1. amorphous InGaZnO₄ quenched at 270 K/ps, O atom (of a hydroxyl; neighbours Zn at 2.04 Å (which has 6 O), Zn at 2.06 Å (4 O), In at 2.24 Å (6 O); H at 0.975 Å; 0.98 Å from the defect) at interstitial H (charge +1; as a hydroxyl; nearest metals Zn at 2.4 Å, Zn at 2.5 Å, Ga at 2.6 Å, In at 2.8 Å and Zn at 2.8 Å), 1 eV broadening applied, energy calibrant: measured ZnO peak: r2SCAN with a full core hole (remark: not checked against measurements; a learned potential made the glass; includes a lasting rearrangement of the glass) peak cross-section of the O K-edge absorption (the only peak) 1.55 Mb
2. beryllium- and zirconium-codoped wurtzite AlN, with 16.7% and 16.7% of cation sites occupied, respectively, zero external stress, single Al₃₂Be₈Zr₈N₄₈ SQS cell, lowest-lying free (unconstrained) switching path found, 48-f.u. cell: HSE06 on r2SCAN+rVV10 geometries calculated band gap (at the transition state) 3.22 eV
3. (111)-oriented polar orthorhombic ZrO₂ (space group Pca2_1) between short-circuited (0001)-oriented ruthenium electrodes, 6 cation planes thick, hcp Ru strained to fit the film, abrupt single-domain model, polarization counted from cubic fluorite, with 1/2 F added for each outermost cation at its top interface: RPBE on r2SCAN+rVV10 geometries (remark: not checked against measurements) energy difference between the polarities (polarized up minus down) -0.01 J/m²
4. clean amorphous Al₂O₃, C atom (bonded to H and 2 C) of intact adsorbed acetylacetone (enol), θ = 0.90 nm⁻²: PBEsol ΔSCF on r2SCAN+rVV10 geometries (remark: not checked against measurements; one small patch, and a learned potential made the glass; at best metastable, as a reacted form is lower) core-level C 1s binding-energy shift (relative to C bonded to H and 2 C in gaseous Hacac) -0.43 eV
5. Si(001)-supported HfO₂/SiO₂ containing La dopants, Si atom (bonded to 1 F at 1.59 Å, 1 O at 1.64 Å and 2 Si at 2.36 Å; bonded to the added F; 0.5 Å into the Si from the Si/SiO2 interface at the channel's lower face) at a Si dangling bond (backed by two Si and one O) with added F (charge 0; 0.2 Å into the amorphous SiO2 from the Si/SiO2 interface at the channel's lower face) in a stack: r2SCAN ΔSCF on HSE06 geometries (remark: atoms' shifts narrowly missed their lab check; one small model of the interface; the frozen core made Si's shifts 12% too large in test molecules) core-level Si 2p binding-energy shift (relative to the mean line inside the Si without the defect) 2.03 eV
6. Cl-precovered Ir(111) (6.8 Cl per nm²) with adsorbed IrCl(CO)₃, slab cell with a surface area of 1.03 nm²: RPBE//rev-vdW-DF2 (remark: the same calculation in rev-vdW-DF2 missed its lab check on clean surfaces) adsorption energy (negative if bound) 0.68 eV
7. Hf(NMe2)4 adsorbed on bare Ni(100), coverage 1.04 per nm², intact: r2SCAN+rVV10 deformation energy of the surface 0.64 eV, deformation energy of the adsorbate 1.83 eV, interaction energy of the deformed adsorbate and surface -5.94 eV, nonlocal dispersion term of the adsorption energy -1.34 eV
8. amorphous In-Ga-Zn oxide (In:Ga:Zn = 2:1:2), O atom (of a hydroxyl; neighbours Zn at 1.99 Å (which has 4 O), Ga at 2.05 Å (6 O), Zn at 2.08 Å (5 O); H at 0.969 Å; 0.97 Å from the defect) at interstitial H (charge +1; as a hydroxyl; nearest metals Zn at 2.3 Å, Ga at 2.5 Å, Zn at 2.5 Å, In at 2.7 Å and Ga at 2.9 Å): r2SCAN meta-GGA (remark: such values missed their lab check; a learned potential made the glass) quadrupole coupling C_Q of ¹⁷O -6.80 MHz, field-gradient asymmetry η 0.68
9. adsorbate-free 4H-SiC(112̄0), etch step Cl2(g) → 2 Cl (each on 1 Si) (Cl2 breaking its Cl-Cl bond), 1.07 nm² slab cell: r2SCAN+rVV10 (remark: not checked against measurements; the path was followed in a higher electronic state) reaction energy (from the separated reactants to the product) -4.42 eV
10. O vacancy plus added NH near the interface between amorphous La₂O₃ and the amorphous SiO₂ beneath it, depth in a-La₂O₃ = 0.5 Å, relative to interface 1: HSE06 hybrid DFT (remark: one site in one model; a metastable level; the passivant doesn't stay bonded at the defect; its depth differs with its charge; this method missed its lab check) transition level above valence band of amorphous La2O3 (+2/+1) 2.24 eV
11. GaN, O(N)-V(N), net magnetization 1 μB (q = +1), 0 μB (q = 0): DD-r2SCAN (remark: such values missed their lab check) relaxation energy (charge +1, from the geometry of charge 0) 0.81 eV, Huang Rhys factor (charge +1, from the geometry of charge 0) 28, effective phonon energy (charge +1, along the +1/0 configuration coordinate) 25 meV, relaxation energy (charge 0, from the geometry of charge +1) 0.76 eV, Huang Rhys factor (charge 0, from the geometry of charge +1) 24, effective phonon energy (charge 0, along the +1/0 configuration coordinate) 27 meV
12. solid Ni(C9H21Si2)2 (C9H21Si2 has SMILES C[Si](C)(C)C=C[CH-][Si](C)(C)C), molecular crystal, space group P-1: rev-vdW-DF2 (remark: this method missed its lab check on differences between like compounds; melting and decomposition are ignored; this method overstates metal-organics' vapor pressures, on average over tenfold; this functional's sublimation energies depend on the pseudopotentials) log10 of the vapor pressure in Pa (25 °C) -4.4, log10 of the vapor pressure in Pa (100 °C) -0.1, log10 of the vapor pressure in Pa (150 °C) 1.9, log10 of the vapor pressure in Pa (200 °C) 3.5, sublimation temperature at a vapor pressure of 1 Torr 429 K
13. (0001) surface of α-quartz (SiO₂) with 9.7 geminal silanol groups per nm², O atom (in a molecule with no bond to the surface; bonded to C; accepting 2 H bonds from O) of intact adsorbed acetic acid, θ = 0.70 nm⁻²: r2SCAN ΔSCF on r2SCAN+rVV10 geometries (remark: not checked against measurements) core-level O 1s binding-energy shift (relative to O bonded to C in gaseous AcOH) 0.42 eV, initial-state part of the O 1s shift (relative to O bonded to C in gaseous AcOH) 1.53 eV, final-state (screening) part of the O 1s shift (relative to O bonded to C in gaseous AcOH) -1.11 eV
14. 5-coordinate surface site on α-AlF₃(011̄2), ligand transfer F* + CCl4 → Cl* + CFCl3, which hands Cl to a top Al atom (originally bonded to 5 F), 1.92 nm² slab cell: HSE06-D3(BJ)//r2SCAN+rVV10 (remark: r2SCAN+rVV10 missed its lab check on barriers; the saddle may be that of another motion) activation barrier (from the adsorbed state) 0.63 eV, transition-state energy (relative to the separated reactants) 0.07 eV, reverse barrier (from an intermediate) 0.21 eV
15. Si, Te(Si)-Oᵢ, net magnetization 0 μB (q = +2), 1 μB (q = +1): HISS (remark: such values missed their lab check) relaxation energy (charge +2, from the geometry of charge +1) 0.04 eV, Huang Rhys factor (charge +2, from the geometry of charge +1) 1.4, effective phonon energy (charge +2, along the +2/+1 configuration coordinate) 28 meV, relaxation energy (charge +1, from the geometry of charge +2) 0.03 eV, Huang Rhys factor (charge +1, from the geometry of charge +2) 1.3, effective phonon energy (charge +1, along the +2/+1 configuration coordinate) 25 meV
16. amorphous Ga₂O₃, O atom (neighbours Ga at 1.84 Å (which has 4 O), Ga at 1.85 Å (4 O), Ga at 2.13 Å (5 O)), non-defective cell, melt-quench realization 7: r2SCAN meta-GGA (remark: not checked against measurements; a learned potential made the glass) initial-state O 1s binding-energy shift (relative to its element's mean in the defect-free film) 0.02 eV